Computed values

rock-salt RbBr, rubidium diffusion via vacancies, -1 charge state by CCSD(T) embedded in RPA+ → E_m (shortest jump, 4.90 Å) 0.67 eV
Al2O3, C migration by the vacancy mechanism, corundum, on O's site, paired with a vacancy of O, charge 0 by RPA+ on r2SCAN's orbitals (remark: this method missed its lab check) → 3D migration barrier 3.01 eV
Si (Fd-3m), S migration by the interstitial mechanism, diamond-cubic, charge 0 by DFT-HSE06 → 3D migration barrier 1.59 eV
zinc-blende AlAs (F-43m), Sn_i diffusion, +2 charge state by DFT-HSE06 → 3D migration barrier 0.99 eV
garnet Al5Y3O12 (Ia-3d), chlorine–vacancy pair moving on the oxygen sublattice, +1 charge state by DFT-r2SCAN (remark: At the highest saddle the closed shell isn't the lowest electronic state) → 3D migration barrier 3.74 eV, maximum E_saddle among steps that move the dopant 3.16 eV
rutile GeO2 (P42/mnm), carbon–vacancy pair moving on the oxygen sublattice, neutral, unpaired electrons: 2 by DFT-r2SCAN (remark: In HSE06 the form with 0 unpaired electrons is 0.08 eV lower, and its own barrier is 2.84 eV) → 3D migration barrier 2.81 eV, maximum E_saddle among steps that move the dopant 2.58 eV
zinc-blende ZnS, O_i diffusion, -2 charge state by DFT-HSE06 (remark: this method missed its lab check) → 3D migration barrier 1.74 eV
4H-SiC (P63mc), In_i diffusion, +1 charge state by DFT-r2SCAN → migration barrier in the (0 0 1) plane 3.24 eV, upper limit on E_mig for 3D diffusion 3.86 eV
β-Si3N4, P_i diffusion, -1 charge state by RPA+ on r2SCAN's orbitals (remark: this method missed its lab check) → [0 0 1] migration barrier 0.64 eV
zircon-type ZrSiO4 (I41/amd), C_i diffusion, -2 charge state by DFT-HSE06 → [1 0 0] migration barrier 1.77 eV
wurtzite BeO (P63mc), carbon–vacancy pair moving on the oxygen sublattice, neutral by DFT-HSE06 → migration barrier in the (0 0 1) plane 2.96 eV, maximum E_saddle among steps that move the dopant 1.44 eV
CdTe, H migration by the interstitial mechanism, zinc-blende, charge +1 by RPA+ on HSE06's orbitals (remark: this method missed its lab check) → 3D migration barrier 0.69 eV